With optB88-vdW//rev-vdW-DF2, we obtain for CH3NCH on Si-terminated IrSi(011) (cell axes b < a < c) pre-covered with 7.6 Si/nm² (1.57 nm² of surface per periodic cell) (remark: the same calculation in rev-vdW-DF2 missed its lab check on clean surfaces) an energy of formation from CH4(g), NH3(g) and H2(g) of 0.56 eV and an adsorption energy difference from the bare surface (positive if weaker) of -0.91 eV.
Calculations on the transition state in the aqueous cleavage of the Si-O bond of Si(CH2CH2CF3)(CH3)2-OSiH3 (a cluster model of a silylated oxide or low-k film) by water (helped by H3PO4) (3 further explicit waters, etchant at 1 mol/L, direct path with no adduct; at this point: Si-O forms, Si-O breaks and 2 H transfers) with B3LYP-D4/C-PCM yield a distance between the central Si and the leaving O of 2.257 Å, a magnitude of the imaginary frequency ν‡ of 65 cm⁻¹, a Si···O distance for the bond being formed of 1.904 Å and an angle of the bond being formed to the leaving-group bond of 177 °.
Calculations on the calcium–hafnium complex (Ca_{Al}–Hf_{Al}) in AlN (energetically preferred configuration in each charge state) with HSE06 (remark: not checked against measurements) yield an ε(−/0) − Ev of 5.33 eV, a pressure derivative of the (0/-1) level position above the valence-band maximum of 12 meV/GPa and a d(EC − ET)/dp, 0/-1 level of 31 meV/GPa.
Calculations on an O atom (neighbours Ga at 1.83 Å (which has 4 O), Zn at 1.98 Å (5 O), In at 2.14 Å (6 O), Zn at 2.35 Å (5 O)) in amorphous indium gallium zinc oxide with an atomic ratio of In:Ga:Zn = 5:1:6 (quenched sample no. 5, free of defects, convolved with a 1 eV broadening function, energies calibrated on the observed peak of ZnO) with r2SCAN with a full core hole (remark: such values missed their lab check; a learned potential made the glass) yield an E_onset (O K-edge, σ = 0.25 Mb) of 532.17 eV, an intensity-weighted mean energy of the O K-edge absorption (528–548 eV) of 538.49 eV, an oxygen K-edge absorption peak energy (1st of 2 peaks) of 535.3 eV and an E_peak (O K-edge XAS, 2nd of 2 peaks) of 537.8 eV.
Calculations on the band of the bend of CH bonded to two C and Pt (mixed with the C-C stretch of CH bonded to two C and Pt; the 3rd highest in wavenumber of 6 such; one mode per cell) at the reacting site after the step Pt(MeCp)Me3 → C9H15Pt* + H* (Pt(MeCp)Me3 dissociates at a C-H bond of the ring's methyl) on Ir(111), with a quarter layer of O in fcc hollows (2×2) (cell covering 1.0 square nanometres) with PBEsol (remark: such values missed their lab check in r2SCAN+rVV10; the product may have lower forms) yield a harmonic vibrational wavenumber ν̃ of 1056 cm⁻¹.
Calculations on an O atom (bonded to 2 Ga and 1 Zn; 2.16 Å from the defect) at an O vacancy with one H 3.6 Å away (charge -1; as H on metal; the missing O was bonded to 2 Ga and 1 Zn; the metals nearest to the vacant site are Ga at 1.5 Å, Ga at 1.6 Å, Zn at 2.1 Å, Ga at 3.2 Å and Ga at 3.2 Å) in amorphous ternary oxide containing gallium and zinc in a mole ratio of 2 to 1 with r2SCAN (remark: not checked against measurements; a learned potential made the glass; metals trap two of the electrons; includes a lasting rearrangement of the glass; without the cell's charged background, about 0.2 eV higher per unit of positive charge; with the core hole its sign may differ) yield an O 1s binding energy shift in the initial-state approximation, relative to the O mean in the pristine film of -0.27 eV and an O 1s BE shift (initial state only, same atom, defective minus pristine) of 0.13 eV.
With TASK, we obtain for a Si vacancy close to the SiO2/strained Si0.75Ge0.25(110) interface (in-plane lattice constant of Si) (distance into Si0.75Ge0.25 from interface 2: 0.8 Å, first coordination shell of 1 O and 3 Si) (remark: one site in one model; includes a wider rearrangement of the stack; not converged with the cell's size; the same calculation in HSE06 missed its lab check) a defect effective U parameter centered on charge state -1 of 0.61 eV.
With r2SCAN, we obtain for Mg on Al's site next to a vacancy of O in theta-Al2O3 (C2/m) (in its lowest form at each charge) (remark: its two charges lie on unlike sites or axes; not checked against measurements) an ε(−/+) − Ev of 2.89 eV, a pressure derivative of the (+1/-1) level position above the valence-band maximum of -8 meV/GPa and a d(EC − ET)/dp, +1/-1 level of 53 meV/GPa.